Calculations on a W-for-Si substitution in sinoite (disilicon dinitride oxide) (substituted fraction x = 1/24) with DFT-r2SCAN yield a cell spin magnetic moment of 2 μ_B.
With DFT-r2SCAN, we obtain for the (10-10) face of Ag5Cu4 (space group No. 157) (8.3 Å slab) a mean nearest-neighbour (NN) spacing of 2.556 angstrom, a slab thickness between the outermost nuclei of 7.061 angstrom and a min. internuclear distance of 2.415 angstrom.
Calculations on antiperovskite Cr3NAs with DFT-r2SCAN yield a calculated energy band gap of 0.00 eV.
Calculations on a Se-for-O substitution (site 2 of 2) in 6H-barium ruthenate (space group No. 194) (substituted fraction x = 1/18) with DFT-HSE06 (remark: doubtful: it includes the strain energy of another functional's geometry) yield an energy of substitution of 4.04 eV.
With DFT-PBEsol, we obtain for PdCu2Al3 (space group P4/mmm) a volume per atom of 13.3 Å³/atom.
Calculations on a neutral Ti antisite on the Sc site in ScTi2Ir9 (space group No. 123) (pure-element reservoirs, 48-atom supercell) with DFT-r2SCAN yield a formation enthalpy of -0.50 eV.
Calculations on the (10-10) face of MgHfN2 (space group No. 166) (3.7 Å slab) with DFT-HSE06 yield a calculated Eg^dir of 1.743 eV.
Calculations on the (110) face of Ti3Cu2 (space group No. 139) (8.7 Å slab) with DFT (LDA) yield a work function of 4.28 eV.
With HSEsol+SOC, we obtain for the (110) face of MgTaRh2 (space group No. 123) (8.6 Å slab) a work function of 4.61 eV.
Calculations on the (10-11) face of CoNi2Al2 (space group No. 166) (9.1 Å slab) with DFT-PBEsol yield a N(E) within ~0.2 eV of EF of 0.951 states/eV per atom, a degree of spin polarisation around EF of -11.04 % and a maximum atom-resolved spin moment of 0.218 μ_B.
With rMS-RPBEl, we obtain for ordered In0.875Ga0.125Se (space group No. 160) an electron effective mass m* of 0.13 m₀.
Calculations on a neutral O vacancy (site 3 of 4) in Mg7NiO8 (space group P4/mmm) (32-atom cell, from the pure elements) with vdW-DF-cx (remark: doubtful: it includes the strain energy of another functional's geometry) yield a formation enthalpy of 7.07 eV.
With DFT-r2SCAN, we obtain for ordered Ge0.5Sn1.5SiC (space group No. 1) a density of 5.447 g cm⁻³, a mean nearest-neighbour (NN) spacing of 2.154 angstrom, a lattice parameter a of 5.383 angstrom, a b of 5.476 angstrom, a c-axis length of 6.448 angstrom and an average nearest-neighbor distance around Ge (CN = 4) of 2.546 angstrom.
With r2SCAN+SOC, we obtain for a neutral native La interstitial in La2PdAs2 (space group No. 194) (supercell of 30 atoms) a N(E) within ~0.4 eV of EF of 0.280 states/eV per atom.
Calculations on La4Ni3Sb8 (space group No. 115) with PBEsol+DMFT yield a maximum PM-phase persistent d-shell moment of 0.079 μ_B and a highest instantaneous on-site magnetic moment of the d electrons of 0.989 μ_B.
With r2SCAN+D3(BJ), we obtain for the (100) surface of Ti4Nb4Rh (space group I4/mmm) (9.6 Å film) a work function of 3.43 eV.